1. TiMoB₄ (#191), O_{B}, 1/16 substitution: HSEsol near-Fermi-level density of states (DOS, window half-width ≈ 0.4 eV) 0.236 states/eV per atom
2. LuAu3 (Pmmn): WC near-Fermi-level density of states (DOS, window half-width ≈ 0.4 eV) 0.349 states/eV per atom
3. Ni₅Al₃ (#65), As_{Al} (next to 4 Al and 8 Ni), 1/12 substitution: HISS near-Fermi-level density of states (DOS, window half-width ≈ 0.4 eV) 0.328 states/eV per atom
4. CsCl-type MnPd: LDA (VWN) near-Fermi-level density of states (DOS, window half-width ≈ 0.4 eV) 0.715 states/eV per atom, largest single-site spin moment (m_max) 3.688 μ_B [experiment: MnPd (P4/mmm): ordered moment 4.4 μB (for Mn, neutron diffraction)]
5. CoNiCu₂ (#156), Al_{Ni} (next to 6 Cu and 6 Ni), 12.5% Al substitution: HSE (remark: doubtful: the cell isn't fully relaxed) near-Fermi-level density of states (DOS, window half-width ≈ 0.4 eV) 0.298 states/eV per atom, DOS spin polarization near EF -5.83 %, total spin magnetic moment of the cell 19 μ_B, largest single-site spin moment (m_max) 2.136 μ_B
6. Sc2Ir3Rh3B4 (P2/m), Pt substituting for Ir (site 1 of 2), 1 in 6: LDA near-Fermi-level density of states (DOS, window half-width ≈ 0.4 eV) 0.413 states/eV per atom
7. SrAg₃Ga₂ (#2), neutral Cᵢ, cell size N_atoms = 24: SOGGA near-Fermi-level density of states (DOS, window half-width ≈ 0.4 eV) 0.420 states/eV per atom
8. NbCuAl (I4mm), neutral H interstitial, 27-atom cell: GGA-PBEsol near-Fermi-level density of states (DOS, window half-width ≈ 0.4 eV) 0.392 states/eV per atom
9. TbIr₃B₂ (#191), C_{B}, 1/12 substitution: HSE near-Fermi-level density of states (DOS, window half-width ≈ 0.4 eV) 0.232 states/eV per atom, DOS spin polarization near EF -2.14 %, total spin magnetic moment of the cell 36.02 μ_B, largest single-site spin moment (m_max) 6.036 μ_B
10. Ir4ZnSn7 (Fd-3m), far pair: optB88-vdW (remark: doubtful) near-Fermi-level density of states (DOS, window half-width ≈ 0.4 eV) 0.528 states/eV per atom
11. Sr2Ir3Rh (R-3m): TM near-Fermi-level density of states (DOS, window half-width ≈ 0.4 eV) 0.969 states/eV per atom
12. V3WO8 (Immm): r2SCAN-L near-Fermi-level density of states (DOS, window half-width ≈ 0.4 eV) 0.416 states/eV per atom, DOS spin polarization near EF 96.14 %, largest single-site spin moment (m_max) 1.640 μ_B
13. HfTaV₂S₈ (#10): r2SCAN+D3(BJ) near-Fermi-level density of states (DOS, window half-width ≈ 0.4 eV) 0.390 states/eV per atom, DOS spin polarization near EF 81.93 %, largest single-site spin moment (m_max) 1.437 μ_B
14. In₂GeSTe₂ (#156), neutral v_{In} (next to 3 S and 3 Te), cell size N_atoms = 24: LDA near-Fermi-level density of states (DOS, window half-width ≈ 0.4 eV) 0.309 states/eV per atom
15. ZrAu₂Al (#225), Ti_{Zr}, 1/8 substitution: HSE near-Fermi-level density of states (DOS, window half-width ≈ 0.4 eV) 0.277 states/eV per atom
16. Ba₂Mg₄In₃Ga (#21), Zn_{In} (4-fold site), 1/9 substitution: r²SCAN near-Fermi-level density of states (DOS, window half-width ≈ 0.4 eV) 0.562 states/eV per atom
17. copper(II) molybdate-III, Al_{Cu}, 1/4 substitution: GGA-PBEsol (remark: not the ground state) near-Fermi-level density of states (DOS, window half-width ≈ 0.4 eV) 0.254 states/eV per atom, DOS spin polarization near EF -56.84 %, total spin magnetic moment of the cell 2 μ_B, largest single-site spin moment (m_max) 0.459 μ_B
18. B2 VRu (Pm-3m), La substituting for V, 1 in 16: GGA-PBEsol near-Fermi-level density of states (DOS, window half-width ≈ 0.4 eV) 1.398 states/eV per atom
19. W4MoC5 (P-6m2): rSCAN near-Fermi-level density of states (DOS, window half-width ≈ 0.4 eV) 0.163 states/eV per atom
20. edgarite (Nb₃FeS₆), In_{Fe}, 1/4 substitution: v2-sregTM (remark: doubtful: the result may owe much to the strain of another method's geometry) near-Fermi-level density of states (DOS, window half-width ≈ 0.4 eV) 0.310 states/eV per atom, DOS spin polarization near EF 20.32 %, total spin magnetic moment of the cell 2.634 μ_B, largest single-site spin moment (m_max) 1.022 μ_B
21. Fe₂Co₅Si (#55), neutral v_{Fe}, cell size N_atoms = 32: r²SCAN near-Fermi-level density of states (DOS, window half-width ≈ 0.4 eV) 0.642 states/eV per atom, DOS spin polarization near EF -46.88 %, total spin magnetic moment of the cell 51.14 μ_B, largest single-site spin moment (m_max) 3.029 μ_B
22. TiTa₂W₅ (#139), neutral v_{Ti}, cell size N_atoms = 32: r²SCAN near-Fermi-level density of states (DOS, window half-width ≈ 0.4 eV) 0.736 states/eV per atom
23. Ba₃Mg₂Al₇ (#12), neutral Hᵢ, cell size N_atoms = 36: SG4 near-Fermi-level density of states (DOS, window half-width ≈ 0.4 eV) 0.445 states/eV per atom
24. Zr₃Sc₅Pb₈ (#8): GGA-PBEsol near-Fermi-level density of states (DOS, window half-width ≈ 0.4 eV) 0.611 states/eV per atom, energy of mixing ΔE_mix (reference states: ScPb and ZrPb, both in space group Pnma) -0.910 meV/atom